First-principles data

compound	symmetry	method	shear modulus [GPa]	Young modulus [GPa]
TaW5	Cmmm	r2SCAN meta-GGA	142	367
tantalum vanadium boride TaVB3	Cmcm, orthorhombic	r2SCAN meta-GGA	236	563
potassium copper phosphide KCu6P2	P4/mmm, tetragonal	r2SCAN meta-GGA	22	56
Nb9O21(AsO4)	C2, monoclinic	r2SCAN meta-GGA	75	194
AgMg2InSe4	Pmn21	r2SCAN meta-GGA	15	41
hafnium aluminum carbide Hf3Al3C5	P63/mmc, hexagonal	r2SCAN meta-GGA	174	411
barium yttrium oxide Ba2Y2O5	Pbam, orthorhombic	r2SCAN meta-GGA	37	97
spinel Mn2TiO4	Fd-3m	r²SCAN+U	61	163
Y3As2Se	Immm, orthorhombic	r2SCAN meta-GGA	56	138
cubic perovskite AgMgF3	Pm-3m	r²SCAN+rVV10	46	120
β-NaAlO2	-	r²SCAN+rVV10	46	117
Zr3AlC4	Pm-3m	r2SCAN meta-GGA	136	336
thallium titanium sulfide Tl2TiS4	Pbca, orthorhombic	r2SCAN meta-GGA	11	30
magnesium niobium oxide Mg3Nb2O8	Cmce, orthorhombic	r²SCAN+rVV10	61	155
barium niobium oxide Ba4Nb14O23	Cmmm, orthorhombic	r2SCAN meta-GGA	98	250
ZnMnSi2O6	C2/c, monoclinic	r²SCAN+U	55	140